Simulation summary

Q: What does r2SCAN+rVV10//rev-vdW-DF2 give for the reaction N2H4* → 2 NH2* on Mo(110) precovered with 10.7 O per nm² (1.12 nm² cell) (remark: the same calculation in rev-vdW-DF2 missed its lab check on clean surfaces' barriers; the layer has a lower arrangement that the search missed)?
A: The barrier height from the adsorbed reactant to the transition state is 1.05 eV, the Ea,rev (from separately adsorbed products) is 3.55 eV and the difference in gas-referenced transition-state energy between the covered and clean surfaces (covered − clean) is 0.42 eV.